DFT results

According to MACE-MPA-0 (machine-learned potential), W5Mn3 (I4/mmm, tetragonal) (fixed Fe5Mn3 cell) has a Voigt–Reuss–Hill shear modulus of 162.4 GPa, an isotropic Young's modulus in the Voigt–Reuss–Hill (VRH) scheme of 451.3 GPa, an elastic stiffness constant C11 of 930.3 GPa, an elastic stiffness constant C12 of 512.1 GPa, an elastic stiffness constant C13 of 602.8 GPa and an elastic stiffness constant C33 of 855.6 GPa. At the BEEF-vdW level, cubic nitrogen dioxide shows a Voigt–Reuss–Hill shear modulus of 6.01 GPa, an isotropic Young's modulus in the Voigt–Reuss–Hill (VRH) scheme of 15.27 GPa, an elastic stiffness constant C11 of 23.39 GPa, an elastic stiffness constant C12 of 4.90 GPa and an elastic stiffness constant C44 of 4.48 GPa.